Simulation summary

chalcopyrite AgGaS2 (I-42d), Ga on Ag's site / r²SCAN with HSE06 band edges (remark: further charges may be stable) / (+2/+1) double donor level above the valence band 1.35 eV / (+2/+1) double donor level below the conduction band 0.89 eV / (+1/0) donor level above the valence band 1.42 eV / (+1/0) donor level below the conduction band 0.83 eV
TeSe$_2$ (#166), selenium vacancy defect ($\mathrm{v_{Se}}$) / r²SCAN+rVV10 with HSE06 band edges (remark: further charges may be stable) / (+2/0) transition level above the valence band 0.31 eV / (+2/0) transition level below the conduction band 0.10 eV
pyrite-type SnO2 (Pa-3), O vacancy / DD-RSH-CAM (remark: further charges may be stable) / (+2/+1) double donor level above the valence band 3.40 eV / (+2/+1) double donor level below the conduction band 0.02 eV / (+1/0) donor level above the valence band 3.42 eV / (+1/0) donor level below the conduction band 0.00 eV
In2S3 (R-3c), N on S's site / HSE / (+3/+2) triple donor level above the valence band 0.94 eV / (+3/+2) triple donor level below the conduction band 0.46 eV